Simulation summary

Formula; Space group; Case; Method; Result
C4H8N10O8; P-1, no. 2; +1.6% (010) biaxial strain, out-of-plane dimension fixed; rVV10; "elastic strain energy 0.726 meV/atom; average in-plane stress (tensile positive) 0.719 GPa"
corundum-type Mg4Ta2O9; -; (0001) in-plane biaxial strain of +0.75%; r2SCAN; "elastic strain energy 1.200 meV/atom; average in-plane stress (tensile positive) 2.724 GPa"
Hg3WN4; I-42m, no. 121; uniaxial strain ε = -1% along [001]; r2SCAN; "elastic strain energy 0.321 meV/atom; uniaxial stress σ (positive in tension) -0.596 GPa"
C4H20Cl6Ir2O6; P-1; +1.6% biaxial strain in the (001) plane; r²SCAN+D3(BJ); "elastic strain energy 0.381 meV/atom; average in-plane stress (tensile positive) 0.349 GPa"